We ran DFT-LDA on Ga$_{2}$In$_{2}$Se$_{3}$Te (P3m1) (remark: doubtful: it includes the strain energy of another functional's geometry) and found that its formation energy from the elements is -0.42 eV per atom.
We ran PBE+U on FeO$_{7}$V$_{3}$ (R$\bar{3}$) and found that its formation energy from the elements is -2.22 eV per atom.
When Ba$_{2}$InO$_{6}$Ta (Fm$\bar{3}$m) is calculated with r2SCAN meta-GGA, the formation energy from the elements is -3.01 eV per atom.
We ran DFT (PBEsol) on H$_{2}$O$_{6}$WZr (R$\bar{3}$) and found that its formation energy from the elements is -2.01 eV per atom.
We ran RPBE on Ge$_{3}$Ni$_{4}$Pd$_{4}$Si$_{5}$ (Pm) (remark: doubtful: it includes the strain energy of another functional's geometry) and found that its formation energy from the elements is -0.39 eV per atom.
We ran DFT (PBEsol) on Cd$_{2}$HfO$_{6}$Zr (P4/mmm) (remark: doubtful: it includes the strain energy of another functional's geometry) and found that its formation energy from the elements is -2.25 eV per atom.
When AlGa$_{2}$N$_{3}$ (P3m1) (P3m1-ordered, unlike-pair fraction 17%) is calculated with SCAN (remark: doubtful: it includes the strain energy of another functional's geometry), the formation energy from the elements is -0.91 eV per atom.
We ran DFT (PBEsol) on Cl$_{12}$Cs$_{4}$GaTa (R$\bar{3}$m) and found that its formation energy from the elements is -1.69 eV per atom.
We ran DFT (PBE) on CuAl2-type Ta2Ni (I4/mcm) (remark: doubtful: it includes the strain energy of another functional's geometry) and found that its formation energy from the elements is -0.24 eV per atom.
When CNNbW (I$\bar{4}$m2) is calculated with DFT (PBEsol), the formation energy from the elements is -0.41 eV per atom.
When C$_{2}$Co$_{2}$Eu (I4/mcm) is calculated with PBE+U, the formation energy from the elements is 0.17 eV per atom.
When Al$_{3}$AsPSb (P3m1) is calculated with MACE-MPA-0 (machine-learned potential), the formation energy from the elements is -0.37 eV per atom.